CeHf7O16 [No. 1]
functional: r2SCAN
occupation n_5d per Ce atom: 1.4
barycentre of the filled part of the Ce 5d band referenced to the valence band edge E_v: -3.41 eV
occupation n_4f per Ce atom: 0.9
barycentre of the filled part of the Ce 4f band referenced to the valence band edge E_v: -1.64 eV
occupation n_5d per Hf atom: 1.6
barycentre of the filled part of the Hf 5d band referenced to the valence band edge E_v: -3.34 eV

La4Rh4Ge3 [C2/c]
functional: r2SCAN
occupation n_5d per La atom: 2.1
band center ε_5d − E_F of occupied La states: -2.50 eV
occupation n_4f per La atom: 0.2
band center ε_4f − E_F of occupied La states: -1.87 eV
occupation n_4d per Rh atom: 8.3
band center ε_4d − E_F of occupied Rh states: -2.54 eV

Zn2(BO3)(OH) [P21]
functional: r2SCAN
occupation n_3d per Zn atom: 9.9
barycentre of the filled part of the Zn 3d band referenced to the valence band edge E_v: -3.96 eV
occupation n_1s per H atom: 0.3
barycentre of the filled part of the H 1s band referenced to the valence band edge E_v: -5.84 eV
occupation n_2p per B atom: 1.0
barycentre of the filled part of the B 2p band referenced to the valence band edge E_v: -4.51 eV

AgAuZn5 [No. 123]
functional: r2SCAN
occupation n_4d per Ag atom: 9.8
band center ε_4d − E_F of occupied Ag states: -5.63 eV
occupation n_5d per Au atom: 9.8
band center ε_5d − E_F of occupied Au states: -5.16 eV
occupation n_3d per Zn atom: 10
band center ε_3d − E_F of occupied Zn states: -7.76 eV

Ba4AgGaS6 [No. 14]
functional: r²SCAN+rVV10
occupation n_4d per Ag atom: 9.9
barycentre of the filled part of the Ag 4d band referenced to the valence band edge E_v: -3.11 eV
occupation n_5p per Ba atom: 6.0
barycentre of the filled part of the Ba 5p band referenced to the valence band edge E_v: -12.08 eV
occupation n_4s per Ga atom: 1.0
barycentre of the filled part of the Ga 4s band referenced to the valence band edge E_v: -7.80 eV

Rh8Sn [No. 139]
functional: r2SCAN
occupation n_4d per Rh atom: 8.2
band center ε_4d − E_F of occupied Rh states: -2.89 eV
occupation n_5s per Sn atom: 1.3
band center ε_5s − E_F of occupied Sn states: -8.81 eV
occupation n_5p per Sn atom: 2.6
band center ε_5p − E_F of occupied Sn states: -4.42 eV

EuPtGe [No. 198]
functional: r2SCAN
occupation n_5d per Eu atom: 1.5
band center ε_5d − E_F of occupied Eu states: -2.95 eV
occupation n_4f per Eu atom: 6.8
band center ε_4f − E_F of occupied Eu states: -0.27 eV
occupation n_5d per Pt atom: 9.0
band center ε_5d − E_F of occupied Pt states: -3.69 eV

TlPdPS4 [No. 140]
functional: r²SCAN+rVV10
occupation n_3p per S atom: 4.5
barycentre of the filled part of the S 3p band referenced to the valence band edge E_v: -3.28 eV

C8H24FeN2Se10Sn4 [I-4]
functional: r²SCAN+rVV10
occupation n_2p per N atom: 2.3
barycentre of the filled part of the N 2p band referenced to the valence band edge E_v: -8.32 eV
occupation n_1s per H atom: 0.6
barycentre of the filled part of the H 1s band referenced to the valence band edge E_v: -7.09 eV
occupation n_3d per Fe atom: 6.3
barycentre of the filled part of the Fe 3d band referenced to the valence band edge E_v: -3.18 eV

Ca2MgP2 [Cmc21]
functional: r2SCAN
occupation n_3p per P atom: 5.0
barycentre of the filled part of the P 3p band referenced to the valence band edge E_v: -1.45 eV

C10H14MnN4O8 [No. 2]
functional: r²SCAN+rVV10
occupation n_3d per Mn atom: 5.2
barycentre of the filled part of the Mn 3d band referenced to the valence band edge E_v: -1.94 eV
occupation n_2p per C atom: 2.3
barycentre of the filled part of the C 2p band referenced to the valence band edge E_v: -6.78 eV
occupation n_2p per O atom: 4.9
barycentre of the filled part of the O 2p band referenced to the valence band edge E_v: -5.29 eV

MnNi5Zn4 [P4/mmm]
functional: r2SCAN
occupation n_3d per Mn atom: 5.7
band center ε_3d − E_F of occupied Mn states: -2.86 eV
occupation n_3d per Ni atom: 9.0
band center ε_3d − E_F of occupied Ni states: -2.06 eV
occupation n_3d per Zn atom: 10
band center ε_3d − E_F of occupied Zn states: -7.46 eV

La8IrAu2C [No. 2]
functional: r2SCAN
occupation n_5d per Au atom: 9.5
band center ε_5d − E_F of occupied Au states: -4.94 eV
occupation n_2p per C atom: 3.1
band center ε_2p − E_F of occupied C states: -1.93 eV

KTiPSe5 [No. 12]
functional: r²SCAN+rVV10
occupation n_3p per K atom: 6.0
barycentre of the filled part of the K 3p band referenced to the valence band edge E_v: -13.21 eV
occupation n_3d per Ti atom: 2.6
barycentre of the filled part of the Ti 3d band referenced to the valence band edge E_v: -2.08 eV
occupation n_3p per P atom: 3.0
occupation n_4p per Se atom: 4.5

Ta10Ge6B [No. 162]
functional: r2SCAN
occupation n_5d per Ta atom: 4.1
band center ε_5d − E_F of occupied Ta states: -3.05 eV
occupation n_4s per Ge atom: 1.2
band center ε_4s − E_F of occupied Ge states: -10.25 eV
occupation n_4p per Ge atom: 2.9
band center ε_4p − E_F of occupied Ge states: -4.40 eV

Ra6TeS5 [C2/m]
functional: r²SCAN+rVV10
occupation n_5s per Te atom: 1.9
barycentre of the filled part of the Te 5s band referenced to the valence band edge E_v: -8.95 eV
occupation n_5p per Te atom: 5.5
barycentre of the filled part of the Te 5p band referenced to the valence band edge E_v: -0.49 eV
occupation n_3p per S atom: 5.5
barycentre of the filled part of the S 3p band referenced to the valence band edge E_v: -0.87 eV

CuMn3Cl8 [No. 12]
functional: r²SCAN+U+rVV10
occupation n_3d per Cu atom: 9.4
barycentre of the filled part of the Cu 3d band referenced to the valence band edge E_v: -2.48 eV
occupation n_3d per Mn atom: 5.2
barycentre of the filled part of the Mn 3d band referenced to the valence band edge E_v: -2.93 eV
occupation n_3p per Cl atom: 5.6
barycentre of the filled part of the Cl 3p band referenced to the valence band edge E_v: -2.79 eV

Ba3Al2SnGe [No. 44]
functional: r2SCAN
occupation n_5p per Sn atom: 3.7
band center ε_5p − E_F of occupied Sn states: -1.77 eV
occupation n_4s per Ge atom: 1.5
band center ε_4s − E_F of occupied Ge states: -8.09 eV
occupation n_4p per Ge atom: 3.7
band center ε_4p − E_F of occupied Ge states: -1.74 eV

NiIr2Ga3 [No. 123]
functional: r2SCAN
occupation n_3d per Ni atom: 8.9
band center ε_3d − E_F of occupied Ni states: -2.19 eV
occupation n_5d per Ir atom: 8.1
band center ε_5d − E_F of occupied Ir states: -3.48 eV
occupation n_4s per Ga atom: 1.0
band center ε_4s − E_F of occupied Ga states: -8.39 eV

Mn13Ga9 [C2/m]
functional: r2SCAN
occupation n_3d per Mn atom: 5.7
band center ε_3d − E_F of occupied Mn states: -2.90 eV
occupation n_4s per Ga atom: 1.3
band center ε_4s − E_F of occupied Ga states: -6.88 eV
occupation n_4p per Ga atom: 2.6
band center ε_4p − E_F of occupied Ga states: -3.35 eV

AgMnSeF2 [P4/mmm]
functional: r2SCAN
occupation n_2p per F atom: 5.7
band center ε_2p − E_F of occupied F states: -5.88 eV

V2(PO4)3 [P-1]
functional: r²SCAN+U
occupation n_3d per V atom: 2.8
barycentre of the filled part of the V 3d band referenced to the valence band edge E_v: -4.61 eV
occupation n_3p per P atom: 1.0
barycentre of the filled part of the P 3p band referenced to the valence band edge E_v: -6.19 eV
occupation n_2p per O atom: 4.9
barycentre of the filled part of the O 2p band referenced to the valence band edge E_v: -3.98 eV

Pt3In2Si [No. 63]
functional: r2SCAN
occupation n_3p per Si atom: 2.7
band center ε_3p − E_F of occupied Si states: -4.69 eV

Y5Al2Sb2 [No. 64]
functional: r²SCAN+rVV10
occupation n_5p per Sb atom: 3.9
band center ε_5p − E_F of occupied Sb states: -2.84 eV

K3Ag2F7 [Ccce]
functional: r2SCAN
occupation n_3p per K atom: 6.0
band center ε_3p − E_F of occupied K states: -12.32 eV
occupation n_4d per Ag atom: 9.3
band center ε_4d − E_F of occupied Ag states: -2.95 eV
occupation n_2p per F atom: 5.7
band center ε_2p − E_F of occupied F states: -3.74 eV

PbCuOsO5 [No. 15]
functional: r²SCAN+U
occupation n_6s per Pb atom: 1.8
band center ε_6s − E_F of occupied Pb states: -6.69 eV
occupation n_6p per Pb atom: 0.8
band center ε_6p − E_F of occupied Pb states: -4.33 eV
occupation n_3d per Cu atom: 9.5
band center ε_3d − E_F of occupied Cu states: -2.37 eV

ordered Hf0.5Ti0.5CoIrZn [No. 115]
functional: r2SCAN
occupation n_5d per Ir atom: 8.2
band center ε_5d − E_F of occupied Ir states: -3.01 eV
occupation n_3d per Zn atom: 9.9
band center ε_3d − E_F of occupied Zn states: -7.04 eV

Pt2CuZn8 [No. 71]
functional: r2SCAN
occupation n_5d per Pt atom: 9.4
band center ε_5d − E_F of occupied Pt states: -3.68 eV
occupation n_3d per Cu atom: 9.8
band center ε_3d − E_F of occupied Cu states: -3.44 eV
occupation n_3d per Zn atom: 10
band center ε_3d − E_F of occupied Zn states: -7.62 eV

C3F4 [No. 60]
functional: r²SCAN+rVV10
occupation n_2p per C atom: 2.1
barycentre of the filled part of the C 2p band referenced to the valence band edge E_v: -4.47 eV
occupation n_2p per F atom: 5.3
barycentre of the filled part of the F 2p band referenced to the valence band edge E_v: -5.07 eV

YNbNi [No. 59]
functional: r2SCAN
occupation n_4d per Y atom: 2.1
band center ε_4d − E_F of occupied Y states: -1.76 eV
occupation n_4d per Nb atom: 4.3
band center ε_4d − E_F of occupied Nb states: -1.98 eV
occupation n_3d per Ni atom: 8.8
band center ε_3d − E_F of occupied Ni states: -2.12 eV

H (hydrogen) [No. 194]
functional: r²SCAN+rVV10
occupation n_1s per H atom: 1.0
barycentre of the filled part of the H 1s band referenced to the valence band edge E_v: -0.43 eV

C12H12Na2O14Rb2 [No. 2]
functional: r²SCAN+rVV10
occupation n_4p per Rb atom: 6.0
barycentre of the filled part of the Rb 4p band referenced to the valence band edge E_v: -8.43 eV
occupation n_1s per H atom: 0.6
barycentre of the filled part of the H 1s band referenced to the valence band edge E_v: -5.23 eV
occupation n_2p per C atom: 2.3
barycentre of the filled part of the C 2p band referenced to the valence band edge E_v: -5.11 eV